Simulation summary

1. zinc blende GaP in No. 216, V_{P}–H_{i} pair, charge 0, C2v symmetry, atom: the defect's H, with 2 Ga as neighbours: DFT-r2SCAN (remark: the cell may be too small; may depend on the cell's size and k-points) Ga–H–Ga bond angle 160 °